Crystal & Symmetry & System & Theory & Result \\
\hline
intermetallic Sc2Au2Cd3 & R-3m, rhombohedral & (0001) biaxial strain, ε = -2.4% & AM05 & DOS near EF (about ±0.2 eV) 0.494 states/eV per atom \\
intermetallic MnAl2Sn & P6_3/mmc, hexagonal & - & r2SCAN-L & DOS near EF (about ±0.2 eV) 0.696 states/eV per atom \\
intermetallic Au5Cu3 & I4mm, tetragonal & pressurized to 8 GPa & BLYP & DOS near EF (about ±0.2 eV) 0.263 states/eV per atom \\
lanthanum aluminum lead germanide (La2Al2Pb3Ge) & P3m1, trigonal & uniaxially strained by +1.6% along [11-20], zero transverse strain & r2SCAN & DOS near EF (about ±0.2 eV) 0.505 states/eV per atom \\
WNb2S4Se2 & P3m1, trigonal & - & r2SCAN+D3(BJ) & DOS near EF (about ±0.2 eV) 0.653 states/eV per atom \\
intermetallic Ni3Ag2Cu2 & C2/m, monoclinic & - & PBEsol & DOS near EF (about ±0.2 eV) 0.846 states/eV per atom; electron spin polarization in an energy window around EF -48.44 %; largest on-site spin moment 0.427 μB \\
Ti3VCN & Amm2, orthorhombic & - & PBEsol & DOS near EF (about ±0.2 eV) 0.496 states/eV per atom \\
vanadium phosphide (VP4) & C2/c, monoclinic & (100) biaxial strain, ε = +0.5% & TM & DOS near EF (about ±0.2 eV) 0.479 states/eV per atom \\
yttrium copper boride (YCu3B2) & P6/mmm, hexagonal & - & LDA & DOS near EF (about ±0.2 eV) 0.548 states/eV per atom \\
intermetallic AgCu3Zn4 & P4/mmm, tetragonal & ε_[001] = -1.5%, uniaxial & r2SCAN & DOS near EF (about ±0.2 eV) 0.231 states/eV per atom \\
Hf3IrHg2Al3 & P-62m & at 12 GPa & SCAN+rVV10 & DOS near EF (about ±0.2 eV) 0.305 states/eV per atom \\
Au2CuTiTe4 & I-42m & - & PBEsol & DOS near EF (about ±0.2 eV) 0.702 states/eV per atom; elastic constant C11 65.19 GPa; elastic constant C12 66.83 GPa; elastic constant C13 57.99 GPa; elastic constant C33 66.40 GPa; elastic constant C44 -3.80 GPa \\
scandium tin nitride (ScSnN2) & P4/mmm, tetragonal & - & PBEsol & DOS near EF (about ±0.2 eV) 0.299 states/eV per atom; avg. Fermi velocity vF 7.352 10⁵ m/s; polycrystalline shear modulus in the Voigt-Reuss-Hill approximation 85.14 GPa; E_VRH 218.2 GPa; elastic constant C11 328.9 GPa; elastic constant C12 91.19 GPa \\
intermetallic Nb4Pt3Rh & Pmmm, orthorhombic & - & LDA & DOS near EF (about ±0.2 eV) 0.656 states/eV per atom \\
lead tin zinc telluride (PbSn2ZnTe4) & P4mm, tetragonal & - & r2SCAN & DOS near EF (about ±0.2 eV) 0.136 states/eV per atom \\
intermetallic Mg2Ag3Cd3 & P-6m2, hexagonal & ε_[1-100] = +1.6%, uniaxial & r2SCAN & DOS near EF (about ±0.2 eV) 0.299 states/eV per atom; E_strained − E_unstrained 1.172 meV atom⁻¹; uniaxial normal stress (compression negative) 1.319 GPa \\